First-principles data

- V₂Pd₄Au₃ (Immm): DFT-r2SCAN shear modulus 50 GPa, E-modulus 136 GPa
- Ta₆Mo₁₂Ga₅AlB₂₄ (Pmm2): DFT-r2SCAN net magnetization 0.00 Bohr magnetons per atom
- TiFeAl (Pnma), double counting: fixed, bands: pbesol, kelvin: 600: PBEsol+DMFT at 600 K with a fixed double counting smaller of the magnetic-ion shares of the valence and conduction band edge states in DMFT, taken as 0 when no gap exists or a wide band sets it 0.00 %
- Ba₂Sr₂BeO₅ (C2/m): DFT-r2SCAN density ρ 5.48 g/cc, decomposition energy (negative if stable) 49 meV/atom, cohesive energy E_c 5.43 eV atom⁻¹